DFT results

Task: estimate the PBEsol result for trigonal RhPt₄Ag₃ in P3m1, trigonal.
Answer: formation energy 0.07 eV per atom